Calculated properties

hcp-Ru STGB (11-21)[1-100] with Re solute, area per solute atom of 0.84 nm² by DFT (PBEsol) (remark: the same calculation in r2SCAN missed its lab check) → segregation energy from a substitutional site in bulk Ru (negative if bound) (most stable site) -0.04 eV
Al1 As1 (F-43m), substitutional Mn on the Al site at the Al-core 30° Shockley partial, Burgers vector 1/6⟨112⟩, line along ⟨110⟩, glide plane (111), core structure: glide set, with its core atoms paired along the line, one defect per 16.1 Å of line by r2SCAN meta-GGA (remark: this method missed its lab check in Si) → binding energy to the dislocation (positive if they attract, charge 0) 0.91 eV
reaction Sc(cyclo[C(CH2)CHCHCHCH])* → Sc* + cyclo[C(CH2)CHCHCHCH]* on Sc/Si-terminated ScSi(010) (axes c < a < b) by harmonic transition-state theory on r2SCAN+rVV10//rev-vdW-DF2 (remark: the same calculation in rev-vdW-DF2 missed its lab check on barriers) → log10 of the forward rate constant in s⁻¹ (200 °C) -6.1, log10 of the forward rate constant in s⁻¹ (300 °C) -2.8, log10 of the forward rate constant in s⁻¹ (400 °C) -0.5, log10 of the backward rate constant in s⁻¹ (300 °C, per site at unit coverages) 7.6
an extra Ir atom in amorphous GeO2, charge +3, mean over cells' lowest sites by r2SCAN meta-GGA (remark: a learned potential made the glass) → Bader charge of Ir 1.43 e, net spin moment 1 μB
Mg1 Se4 Zn3 (P-43m), substitutional palladium impurity at the zinc site (PdZn), chemically ordered alloy by HSE06 hybrid DFT → zero phonon line (hole capture at charge -1) 1.40 eV, relaxation energy (hole capture at charge -1) 0.25 eV, mean phonon energy (hole capture at charge -1) 26 meV, lower bound on the Huang Rhys factor (hole capture at charge -1) 9.5, classical barrier to nonradiative capture (hole capture at charge -1) 1.32 eV, emission peak if radiative (hole capture at charge -1) 1.15 eV
amorphous In-Ga-Zn oxide (In:Ga:Zn = 5:1:6), O atom (bonded to 2 In and 2 Zn; 3.65 Å from the defect) at interstitial H (charge -1; as H on metal; nearest metals Zn at 1.7 Å, Zn at 1.9 Å, In at 2.3 Å, Zn at 2.5 Å and Zn at 3.1 Å) by HSE06 on r2SCAN geometries (remark: such values missed their lab check; a learned potential made the glass; usually not the lowest form at this charge; includes a lasting rearrangement of the glass) → quadrupole coupling C_Q of ¹⁷O -2.41 MHz
Si1 Ti1 (Pnma), Au solute, chemical-potential range limited by precipitation of the pure elements or by vacancies forming spontaneously, without other compounds as competing phases by r2SCAN meta-GGA (remark: not checked against measurements) → equilibrium activation energy of diffusion as an interstitial, from its most stable site (Ti-rich) 6.53 eV, equilibrium activation energy of diffusion as an interstitial, from its most stable site (Si-rich) 4.92 eV
TiN(111), with a full layer of F in the places of the next N, band of the symmetric Ti-F stretch of F bonded to three Ti (mixed with the motion of the slab's own bonds; the lower in wavenumber of 2 such; 11 modes per cell), 0.9 nm² supercell by r2SCAN+rVV10 (remark: not checked against measurements; an idealized termination; less sure, as it couples to atoms that were held) → infrared intensity (per cell, field normal to the surface) 0.1 km/mol
rutile TiO2:Zn (1 Zn_Ti + 1 Zn_i per 8 f.u.), lowest in energy of the arrangements tried, relaxed to σij = 0, P1 space group, indexed on the ideal rutile cell with a ≤ b by DFT (PBEsol) (remark: the same calculation in r2SCAN+rVV10 missed its lab check; functionals give different forms of the rutile cell; functionals disagree on whether it's polar; the cell is polar, so this may be a frozen ferroelectric's response; undoped rutile TiO2 comes out much too soft) → soft-mode frequency along a 147 cm-1, soft-mode frequency along b 147 cm-1, soft-mode frequency along c 241 cm-1, soft-mode share of the ionic permittivity along a 0.16, soft-mode share of the ionic permittivity along b 0.11, soft-mode share of the ionic permittivity along c 0.13
reaction Ru(chd)(CO)3* → Ru(CO)3* + chd* on Al-terminated RuAl(100) precovered with 1.9 CH3CH(CH2)CH3 per nm², 1.61 nm² cell, chd: 1,3-cyclohexadiene by harmonic transition-state theory on RPBE//rev-vdW-DF2 (remark: a lower path may have been missed; any barrier to entering the layer is left out; DFT didn't follow the whole path; may be too fast, as any rise to the separated fragments isn't counted) → log10 of the reaction probability per collision from the gas (300 °C, if the layer doesn't block it) -16.5
4H-SiC, sulfur-fluorine pair (S_C–F_i), lowest-energy configuration for each charge state by DD-r2SCAN (remark: not checked against measurements) → lowest principal value of the elastic dipole (positive if it expands the crystal) (charge -1, Fermi level at the valence band top) 24.3 eV, middle principal value of the elastic dipole (positive if it expands the crystal) (charge -1, Fermi level at the valence band top) 27.1 eV, highest principal value of the elastic dipole (positive if it expands the crystal) (charge -1, Fermi level at the valence band top) 29.8 eV
Sb_2 on H-terminated Si(100)-(2×1), one H per dimer atom, lowest total energy among the structures sampled, no cluster-surface reaction by rev-vdW-DF2 (remark: the same calculation in r2SCAN+rVV10 missed its lab check; rests on an intact structure that is metastable against reacting with the surface) → binding energy per atom against isolated adatoms (positive if bound) 1.31 eV, energy to detach one atom as an isolated adatom 2.62 eV, binding energy per atom against free atoms (positive if bound) 1.80 eV